Crystal; Space group; Case; Theory; Remark; Result
ScGeSe; P4/nmm; -; rev-vdW-DF2; doubtful: it includes the strain energy of another functional's geometry; formation energy -1.12 eV/atom
CoNi3Cu2(0001) slab; P-3m1; thickness t = 6.1 Å; r2SCAN meta-GGA; -; surface energy 2.25 J/m2
CaMg6La; P-6m2; -; DFT (PBEsol); -; density of states within about 0.4 eV of the Fermi level 0.762 states/eV per atom
Pd13Te3; Fd-3m; Cl substituting for Te (site 2 of 2), 1 in 6; r²SCAN+SOC; -; density of states within about 0.4 eV of the Fermi level 0.601 states/eV per atom
chalcopyrite BeGeAs2(110) slab; -; thickness t = 7.6 Å; HSE06 hybrid DFT; -; "mean distance to the nearest neighbour 2.270 Å; distance between the film's outermost nuclei 6.175 Å; shortest distance between two atoms 2.195 Å"
Cu2Ge(100) slab; P4/nmm; thickness t = 9.2 Å; r²SCAN+SOC; -; work function 4.72 eV
BaAg2SnS2Se2(100) slab; C2; thickness t = 4.1 Å; HSE06 hybrid DFT; -; ionization energy 6.23 eV
NbMoS4; Cm; atomically thin sheet, 1 ML; rev-vdW-DF2; -; density of states within about 0.2 eV of the Fermi level 0.560 states/eV per atom
ZrPd2Si2; Cmc21; neutral V_{Zr}, simulation box of 30 atoms; rev-vdW-DF2; -; density of states within about 0.4 eV of the Fermi level 0.435 states/eV per atom
MgCdSSe; Pmc21; (010) surface, 21.5 Å film; PBEsol+D3; -; ionization energy 6.02 eV
IrCo2AgAl4; R-3m; -; DFT (PBEsol); without LO-TO splitting; highest zone-center phonon frequency 339 cm-1
CaLa2ZrO6; R-3; (11-20) surface, 11.9 Å film; r2SCAN meta-GGA; -; surface energy 1.02 J/m2
Ta10Nb; C2/m; -; r2SCAN meta-GGA; -; "lattice constant a 16.78 Å; lattice constant b 3.313 Å; lattice constant c 7.405 Å; density 15.91 g/cm³; mean distance to the nearest neighbour 2.853 Å; β of the conventional cell 105.2 °"
Ag3InSn2; Cmcm; (010) surface, 12.8 Å film; r2SCAN meta-GGA; doubtful; density of states within about 0.2 eV of the Fermi level 0.322 states/eV per atom
CaAg2SnS4; I-42m; neutral S_{Sn}, simulation box of 32 atoms; DD-RSH-CAM; -; "calculated widest gap near the Fermi level 1.672 eV; calculated gap between filled and empty levels 1.672 eV"
Cu4Zn2TiGeS8; Pm; -; rVV10; doubtful; mean electron effective mass 1.54 m_e
KBrF6; R-3m; Rb substituting for K, 1 in 8; DD-RSH-CAM; -; "calculated widest gap near the Fermi level 8.050 eV; calculated gap between filled and empty levels 8.050 eV"
TiMo; Pmmn; (100) surface, 11.1 Å film; HISS; -; work function 4.54 eV
FeSi-type RuGe; -; Mn_{Ru}, on 1 of 16 sublattice sites; r2SCAN meta-GGA; -; substitution energy 0.09 eV
FePS; P21/c; Si_{P}, dopant: Si, 25%; r2SCAN meta-GGA; -; "lattice constant a 5.544 Å; lattice constant b 5.526 Å; lattice constant c 5.570 Å; mean distance from the doped site to its 4 nearest neighbours 2.299 Å; change in volume per atom 1.890 %"
MgGa2Te4; R-3m; -; optB88-vdW; doubtful: it includes the strain energy of another functional's geometry; formation energy -0.46 eV/atom
lithium hexachloroiridate(IV); R-3; S_{Cl}, dopant: S, 16.7%; rVV10; -; "density of states within about 0.4 eV of the Fermi level 0.202 states/eV per atom; spin polarisation near the Fermi level -36.55 %; net spin moment of the cell 2 μB; largest spin moment on one atom 0.696 μB"
MgHf2C; P63/mmc; neutral Mg vacancy, 32-atom cell; HSE06 hybrid DFT; -; density of states within about 0.4 eV of the Fermi level 0.459 states/eV per atom
SrMnNiAs2; I-4m2; -; DFT (PBEsol); without LO-TO splitting; highest zone-center phonon frequency 274 cm-1